First-principles data

BaNbF6 (C2/m) by r²SCAN → average spin moment per Nb atom including induced moments 1 μB
vanadium dioxide (Pbca) by r2SCAN+U → average spin moment per V atom including induced moments 1 μB